DFT results

Compound & Space group & System & Method & Remark & Substitutional energy [eV] \\
\hline
In6As5Sb & P-1, no. 2 & point defect Ge_As (site 2 of 3), sublattice concentration 1/10 & r2SCAN meta-GGA & - & 0.93 \\
δ′-Ti2N & - & point defect W_Ti, sublattice concentration 1/20 & r2SCAN meta-GGA & - & 1.79 \\
Ru2PtCuAl2 intermetallic & P4/mmm, no. 123 & point defect Zn_Pt, sublattice concentration 1/4 & HSE06 hybrid DFT & - & 1.28 \\
Sr2MnPt3Si4 & C222 & Pd substituting for Pt (4-fold site), 1 in 9 & r²SCAN+rVV10 & - & 0.56 \\
AgBiTe2 & R-3m & I substituting for Te, 1 in 14 & r2SCAN meta-GGA & - & -0.03 \\
CaMgGe & P4/nmm & P substituting for Ge, 1 in 8 & DFT-LDA & doubtful: it includes the strain energy of another functional's geometry & -0.45 \\
GaB2P3 & P3m1, no. 156 & point defect Mg_Ga (site 1 of 2), sublattice concentration 1/8 & HSE06 hybrid DFT & doubtful: it includes the strain energy of another functional's geometry & 0.20 \\
HfZrAsP & P-3m1, no. 164 & point defect Ti_Hf, sublattice concentration 1/8 & PET-OMAD-S (machine-learned potential) & - & 0.28 \\
RbFeS2 (rubidium iron sulfide) & Immm, no. 71 & point defect Mn_Fe, sublattice concentration 1/8 & DFT (PBEsol) & - & -0.28 \\
Ir2S3 (iridium sulfide) & Pbcn, no. 60 & point defect Pt_Ir, sublattice concentration 1/16 & DFT (PBEsol) & - & 0.83 \\
TiVMoCo intermetallic & P4mm, no. 99 & point defect Al_Co, sublattice concentration 1/8 & PET-OMat-S (machine-learned potential) & - & -0.15 \\
hexagonal WC & - & point defect Re_W, sublattice concentration 1/18 & r²SCAN+D3(BJ) & - & 0.10 \\
MgCoGe & P4/nmm & Rh substituting for Co, 1 in 8 & DFT (PBEsol) & - & -0.59 \\
Sn3PtS6Se2 & P3m1, no. 156 & point defect Sb_Se (next to 3 Pt), sublattice concentration 1/6 & HSE06+D3(BJ) & doubtful: it includes the strain energy of another functional's geometry & 1.19 \\
Cd5S3Se2 & Cm, no. 8 & point defect P_S (site 1 of 2), sublattice concentration 1/9 & DFT (PBEsol) & - & 2.24 \\
ZrNbSi2As2 & P4mm, no. 99 & point defect Ti_Zr, sublattice concentration 1/4 & r²SCAN-L & doubtful: it includes the strain energy of another functional's geometry & 0.56 \\